| Compound | Case | Method | Remark | Energy of the transition state relative to the gas-phase reactant [eV] |
|---|---|---|---|---|
| the reaction N2H4* → NH2NH* + H* on Mo(110) precovered with 6.2 Br per nm² | 1.12 nm² cell | RPBE//rev-vdW-DF2 | any barrier to entering the layer is left out | 0.31 |